Simulation summary

Compound	Case	Functional	Remark	Barrier for a neighbouring Zr atom to hop in [eV]
Zr monovacancy in a-Ni50Zr50	mean over sites	r²SCAN	not checked against measurements; a learned potential made the glass; only 2 sites gave a value; sites were chosen for an easy hop of the host's atom	0.15